Calculated properties

GdCu (space group Pm-3m), (110) surface, 9.7 Å film by hybrid DFT (HSE06) (remark: doubtful: it includes the strain energy of another functional's geometry) → E_surf 0.95 J m-2
CaLaS2(110) surface (space group P4/mmm), 11.5 Å thick film by hybrid DFT (HSE06) (remark: doubtful: it includes the strain energy of another functional's geometry) → E_surf 0.55 J m-2
Ta2NbP(010) surface (space group Cmcm), 9.6 Å thick film by r2SCAN+SOC (remark: doubtful: it includes the strain energy of another functional's geometry) → E_surf 2.71 J m-2
RuSbAs (space group P21/c), (010) surface, 9.6 Å film by hybrid DFT (HSE06) (remark: doubtful: it includes the strain energy of another functional's geometry) → E_surf 1.36 J m-2
LaIrIn2(001) surface (space group Cmcm), 8.1 Å thick film by DFT-PBEsol → E_surf 1.21 J m-2
TiNb(110) surface (space group Pm-3m), 13.7 Å thick film by DFT-PBEsol → E_surf 2.04 J m-2
ZnGaSnSb3(010) surface (space group Imm2), 8.9 Å thick film by DFT (LDA) (remark: doubtful: it includes the strain energy of another functional's geometry) → E_surf 0.62 J m-2
Pb2Cd2SnSe5(010) surface (space group R-3m), 8.4 Å thick film by LAK (remark: doubtful: it includes the strain energy of another functional's geometry) → E_surf 0.15 J m-2
Co3NiSiGe (space group Pmn21), (100) surface, 5.5 Å film by MACE-MPA-0 (machine-learned potential) → E_surf 2.03 J m-2
Al4P2AsSb(11-20) surface (space group P3m1), 6.0 Å thick film by r2SCAN+rVV10 → E_surf 0.87 J m-2
Sr2PbSnO6 (space group P21/c), (010) surface, 5.9 Å film by hybrid DFT (HSE06) → E_surf 0.91 J m-2
RbPS3(110) surface (space group Immm), 16.1 Å thick film by hybrid DFT (HSE06) → E_surf 0.06 J m-2
Ba2LuWO6 (space group Fm-3m), (110) surface, 11.7 Å film by HISS (remark: doubtful: it includes the strain energy of another functional's geometry) → E_surf 1.16 J m-2
Ag2Zn8Ga(100) surface (space group C2/m), 20.1 Å thick film by DFT (r2SCAN) → E_surf 1.10 J m-2
LiYCu2P2 (space group P-3m1), (10-10) surface, 13.6 Å film by DFT (r2SCAN) → E_surf 1.60 J m-2
TiTaNbIr(110) surface (space group F-43m), 8.9 Å thick film by BLYP (remark: doubtful: it includes the strain energy of another functional's geometry) → E_surf 1.73 J m-2